DFT (PBE) run on Ga6P5As in P3m1, (0001) in-plane biaxial strain of +2%, no out-of-plane cell relaxation finished: strain energy Es = 9.494 meV per atom, direction-averaged in-plane stress σip (positive for tension) = 3.421 GPa
DFT (PBE) run on BaPbZr2O6 in Pmm2, +3% isotropic strain within the (100) plane finished: strain energy Es = 16.28 meV per atom, direction-averaged in-plane stress σip (positive for tension) = 5.383 GPa
MACE-MPA-0 (machine-learned potential) run on PbZrO3 in P4mm, +1.5% isotropic strain within the (001) plane finished: strain energy Es = 3.601 meV per atom, direction-averaged in-plane stress σip (positive for tension) = 2.603 GPa
PET-OMat-S+D3(BJ) (machine-learned potential) run on Mo2SSe3 in P-3m1, -1.6% isotropic strain within the (0001) plane finished: strain energy Es = 6.941 meV per atom, direction-averaged in-plane stress σip (positive for tension) = -3.724 GPa
PBEsol+D3 run on InAs, (001) in-plane biaxial strain of -4.5%, no out-of-plane cell relaxation finished: strain energy Es = 50.25 meV per atom, direction-averaged in-plane stress σip (positive for tension) = -7.148 GPa
DFT-LDA run on half-Heusler TiCoSb, -2.4% strain applied along the [110] axis finished: strain energy Es = 6.050 meV per atom, uniaxial stress (+ tensile, − compressive) = -4.857 GPa
CHGNet 0.3.0 (machine-learned potential) run on PdNi3 in P4/mmm, -3.6% uniaxial strain along [110], other dimensions held finished: strain energy Es = 12.72 meV per atom, uniaxial stress (+ tensile, − compressive) = -9.725 GPa
MACE-MPA-0 (machine-learned potential) run on CdZn4O5 in Cm, +1.6% biaxial strain in the (001) plane, other dimensions held finished: strain energy Es = 5.255 meV per atom, direction-averaged in-plane stress σip (positive for tension) = 3.862 GPa
rigid-ion Morse (force field) run on BaSrTi2O6 in P4/mmm, [001] axis strained by +3%, remaining dimensions unchanged finished: strain energy Es = 7.460 meV per atom, uniaxial stress (+ tensile, − compressive) = 6.100 GPa
SevenNet-0+D3(BJ) (machine-learned potential) run on Al2PAs in R3m, +2.25% isotropic strain within the (11-20) plane finished: strain energy Es = 10.16 meV per atom, direction-averaged in-plane stress σip (positive for tension) = 3.378 GPa
DFT (PBE) run on CdZnW2O8 in P2, +4.5% shear strain between [001] and [010] finished: strain energy Es = 3.866 meV per atom, shear stress = 2.233 GPa
revPBE+D3 run on MgCdZnO3 in P3m1, +3% strain applied along the [0001] axis finished: strain energy Es = 5.962 meV per atom, uniaxial stress (+ tensile, − compressive) = 4.840 GPa